{"compound": "Mn2HfF8", "space_group": "C2/m", "method": "r2SCAN+U", "calculated band gap [eV]": 4.66}
{"compound": "Rb2PtI5", "space_group": "Cmmm", "method": "r2SCAN+rVV10", "calculated band gap [eV]": 0.00}
{"compound": "Ac3RhSe2", "space_group": "Immm", "method": "HSE06 hybrid DFT", "calculated band gap [eV]": 0.00}
{"compound": "MgAg2Au2Ga", "space_group": "Pmc21", "method": "r2SCAN meta-GGA", "calculated band gap [eV]": 0.00}